First-principles data

crystal  symmetry  functional  computed band gap [eV]
Ce4PdPtN4  Cmmm, No. 65  TASK  0.0